{"formula": "Pd4NiCuGa2", "sg": "P4/mmm", "xc": "MS1", "DOS within ~0.2 eV of EF [states/eV per atom]": 0.459}
{"formula": "Au5Mg2P2", "sg": "P4/mmm, #123", "xc": "PBEsol", "lowest optical phonon frequency at Γ (imaginary shown as negative) [cm^-1]": -50.88}
{"formula": "Al3BAs4", "sg": "R3m", "xc": "CHGNet 0.3.0 (machine-learned potential)", "volume per atom [A^3/atom]": 20.7}
{"formula": "B4Cr2InNb", "sg": "Pmmm, #47", "xc": "HSE06", "formation energy per atom [eV/atom]": -0.13}
{"formula": "Pt4Pd4Ga", "sg": "I4/mmm", "xc": "PBEsol", "volume per atom [A^3/atom]": 14.6}
{"formula": "C6H6Al2F2O4", "sg": "P-1, #2", "xc": "r2SCAN+D4", "computed bandgap energy [eV]": 3.67}
{"formula": "Mo5NbTi", "sg": "Fmm2, #42", "xc": "r²SCAN", "a-axis lattice constant [angstrom]": 3.170, "lattice constant b [angstrom]": 4.521, "unit-cell edge length c [angstrom]": 31.44, "density ρ [g cm⁻³]": 9.149, "mean nearest-neighbour distance [angstrom]": 2.715, "shortest Ti–X distance (X in the first shell) [angstrom]": 2.726}
{"formula": "C2H6Zn", "sg": "P2_1/c, #14", "case": "at 2 GPa", "xc": "r2SCAN+rVV10", "remark": "doubtful", "directionally averaged hole effective mass (harmonic mean) [m0]": 1.927}
{"formula": "ZrCo6Ge6", "sg": "P6/mmm", "xc": "r2SCAN+rVV10", "DOS within ~0.4 eV of EF [states/eV per atom]": 0.590}
{"formula": "PSe5Zr4", "sg": "C2/m, #12", "xc": "PET-OMat-S (machine-learned potential)", "polycrystalline shear modulus in the Voigt-Reuss-Hill approximation [GPa]": 37.75, "isotropic Young's modulus in the Voigt–Reuss–Hill (VRH) scheme [GPa]": 93.61, "Poisson's ratio (Voigt–Reuss–Hill average)": 0.240, "polycrystalline longitudinal sound velocity [km s⁻¹]": 4.425, "shear sound speed (polycrystalline) [km s⁻¹]": 2.589, "ΘD (elastic) [K]": 299.2}
{"formula": "NbCo4Pt", "sg": "F-43m", "xc": "MACE-MPA-0 (machine-learned potential)", "polycrystalline shear modulus in the Voigt-Reuss-Hill approximation [GPa]": 88.09, "isotropic Young's modulus in the Voigt–Reuss–Hill (VRH) scheme [GPa]": 232.9, "C11 [GPa]": 332.5, "C12 [GPa]": 160.5, "C44 [GPa]": 89.51, "Poisson's ratio (Voigt–Reuss–Hill average)": 0.322}
{"formula": "1T-TaS2", "sg": "P-3m1", "case": "-2.25% uniaxial strain along [11-20]", "xc": "r2SCAN+D3(BJ)", "a-axis lattice constant [angstrom]": 3.360, "unit-cell edge length c [angstrom]": 5.944, "density ρ [g cm⁻³]": 7.105, "mean nearest-neighbour distance [angstrom]": 2.456, "shortest S–X distance (X in the first shell) [angstrom]": 2.456, "longest S bond length in the first coordination shell [angstrom]": 2.467, "measured": "unstrained TaS2 (1T, P-3m1): a = 3.365, c = 5.853 Å (subcell, modified by charge density waves); unstrained TaS2 (1s, P-3m1): density = 7.16 g/cm³ (x-ray)"}
{"formula": "Sr2Mg2ZnHg3Si4", "sg": "Cm", "xc": "vdW-DF3-opt1", "volume per atom [A^3/atom]": 21.5}
{"formula": "Cs2CuAuCl6", "sg": "I4/mmm", "xc": "MACE-MPA-0 (machine-learned potential)", "lowest optical phonon frequency at Γ (imaginary shown as negative) [cm^-1]": 25.85}
{"formula": "Ag5Si2Y2", "sg": "P4/mmm, #123", "case": "on the lattice of Y2Pd5Si2", "xc": "PBEsol", "DOS within ~0.2 eV of EF [states/eV per atom]": 0.491}
{"formula": "orthorhombic mercuric oxide", "case": "-2.4% biaxial strain in the (010) plane", "xc": "r2SCAN+D3(BJ)", "conduction-band effective mass [m0]": 0.82}
{"formula": "Fe4TiZn", "sg": "F-43m, #216", "case": "-0.8% biaxial strain in the (110) plane", "xc": "PBEsol", "remark": "doubtful", "DOS within ~0.2 eV of EF [states/eV per atom]": 0.645, "DOS spin polarization near EF [%]": 11.67, "largest on-site spin moment [Bohr magnetons]": 1.570, "E(ε) − E(0) [meV/atom]": 2.056, "mean biaxial stress (tension positive) [GPa]": -3.013}
{"formula": "Cs3Se3TaTe", "sg": "Cmc2_1, #36", "xc": "HSE06", "computed Eg (direct) [eV]": 2.877}
{"formula": "MnO8Sb2Sn", "sg": "Cmmm, #65", "xc": "PBEsol+U", "remark": "not the ground state", "magnetic moment per atom [Bohr magnetons per atom]": 0.41}
{"formula": "YSc2Pb4", "sg": "Immm", "xc": "rev-vdW-DF2", "DOS within ~0.2 eV of EF [states/eV per atom]": 0.582}
{"formula": "Hf2Se10SnV2", "sg": "P-3m1, #164", "xc": "r²SCAN", "DOS within ~0.4 eV of EF [states/eV per atom]": 0.338, "DOS spin polarization near EF [%]": 72.72, "largest on-site spin moment [Bohr magnetons]": 1.504}
{"formula": "TaNbPt8", "sg": "Cmmm", "xc": "rMS-RPBEl", "remark": "doubtful: the average over energy may be far from the value at the Fermi level itself, and can even change the other way", "DOS within ~0.2 eV of EF [states/eV per atom]": 1.160}
{"formula": "Au2BeGeO4", "sg": "I-4, #82", "xc": "TASK", "DOS within ~0.2 eV of EF [states/eV per atom]": 0.337}
{"formula": "AlAu2Ti2Tl", "sg": "P-4m2, #115", "xc": "HSEsol+SOC", "remark": "without LO-TO splitting", "top zone-centre optical mode [cm^-1]": 307}